Calculated properties

When Cu<sub>i</sub> in Ga<sub>4</sub>GeSb<sub>2</sub>Se [I-42m] is calculated with a hydrogen-like model (on r²SCAN's band mass) (remark: a hydrogen-like estimate), the donor energy level below the bottom of the conduction band is 0.00 eV and the trap depth of the deepest defect level, relative to the nearest band edge is 0.00 eV.

We ran r²SCAN+rVV10, against HSE06's band edges on Ni<sub>i</sub> in MgZn<sub>2</sub>Te<sub>3</sub> [Cc] and found that its donor energy level below the bottom of the conduction band is 1.66 eV and its trap depth of the deepest defect level, relative to the nearest band edge is 0.92 eV.

We ran r²SCAN, against HSE06's band edges on Na<sub>Al</sub> in Al<sub>2</sub>CS [I-42d] and found that its donor energy level below the bottom of the conduction band is 2.22 eV, its defect acceptor level above the valence band edge is 1.89 eV, its trap depth of the deepest defect level, relative to the nearest band edge is 0.63 eV, its photon energy ħω_max at the maximum of the defect emission band is 1.61 eV and its classical carrier capture barrier ΔE<sub>b</sub> is 2.26 eV.

We ran r²SCAN, against HSE06's band edges on Cd<sub>i</sub> in disilicon dinitride oxide (Si<sub>2</sub>ON<sub>2</sub>) [Cmc2<sub>1</sub>] and found that its donor energy level below the bottom of the conduction band is 2.83 eV, its defect acceptor level above the valence band edge is 5.89 eV and its trap depth of the deepest defect level, relative to the nearest band edge is 3.15 eV.

We ran r²SCAN, against HSE06's band edges on Sb<sub>Si</sub> in zinc silicate phase IV and found that its donor energy level below the bottom of the conduction band is 1.36 eV, its defect acceptor level above the valence band edge is 3.46 eV and its trap depth of the deepest defect level, relative to the nearest band edge is 1.36 eV.

When Sb<sub>Sn</sub> in chalcopyrite BeSnP<sub>2</sub> is calculated with r²SCAN, against HSE06's band edges, the donor energy level below the bottom of the conduction band is 0.27 eV and the trap depth of the deepest defect level, relative to the nearest band edge is 0.27 eV.

We ran r²SCAN, against HSE06's band edges on interstitial Cu in BaSn3O4 [P-62c] and found that its donor energy level below the bottom of the conduction band is 1.00 eV, its defect acceptor level above the valence band edge is 1.90 eV and its trap depth of the deepest defect level, relative to the nearest band edge is 1.00 eV.

When interstitial N in BiIn3S4 [Cc] is calculated with r²SCAN+rVV10, against HSE06's band edges, the donor energy level below the bottom of the conduction band is 0.57 eV, the defect acceptor level above the valence band edge is 0.64 eV and the trap depth of the deepest defect level, relative to the nearest band edge is 0.57 eV.